Simulation summary

Si-site S at the (113) twin boundary in the C54 phase of TiSi2 (most stable site, one solute atom per 0.72 nm², with a the shortest axis and c the longest) was studied in DFT-r2SCAN, where its shortest S-Ti distance from the solute equals 2.33 Å, its shortest S-Si distance from the solute equals 2.54 Å, its Bader charge of the S solute equals -1.36 e and its Voronoi volume of the S solute equals 13.7 Å³.